First-principles data

| formula | symmetry | system | functional | remark | overall reaction energy per atom removed [eV] |
|---|---|---|---|---|---|
| CdF2 in its bulk form | Fm-3m | etch reaction CdF2(s) + pyridine(g) → CdF2(py)(g) (py = pyridine) | HSE06-D3(BJ)//r2SCAN+rVV10 | only r2SCAN+rVV10 has a lab check's verdict | 2.01 |